Computed values

Compound; Method; Remark; Result
single-atom Y on a free-standing graphene monolayer with a 4-atom vacancy (central C + 3 first neighbours); HSE06+rVV10 on r2SCAN+rVV10 geometries; "not checked against measurements; a trap on the path costs more to leave; leaving the opening costs more"; through-sheet diffusion barrier from where the atom lands 0.20 eV
the reaction Mo(NH3)(OH)* → MoO(NH3)* + H* on Mo/N-terminated β-Mo2N(001); harmonic transition-state theory on r2SCAN+rVV10//rev-vdW-DF2; the same calculation in rev-vdW-DF2 missed its lab check on barriers; "log10 of the forward rate coefficient in s⁻¹ at 200 °C 4.1; log10 of the forward rate coefficient in s⁻¹ at 300 °C 5.6; log10 of the forward rate coefficient in s⁻¹ at 400 °C 6.7; 300 °C reverse rate constant per site at unit coverages, log10(k/s⁻¹) -1.8"